First-principles data

| formula | system | theory | remark | equilibrium charge state for E_F = E_VBM of 4H-SiC [e] | equilibrium charge state at E_F = E_C in 4H-SiC [e] |
|---|---|---|---|---|---|
| a C vacancy near the interface of SiO2 on the polar faces of 4H-SiC (model 3) | 3.2 Å into the 4H-SiC from interface 2, the C face, (000-1), of 4H-SiC against SiO2, at a site bonded to 4 Si | HSE06 | one site in one model; shallow levels aren't counted; includes a wider rearrangement of the stack; the carrier is trapped on other atoms nearby; involves a charge that breaks a bond of the interface's own | 2 | -2 |